According to r2SCAN, a (101̄4) slab of ScZrMnCo₃ intermetallic in R3m, rhombohedral has a surface energy of 2.18 J/m2.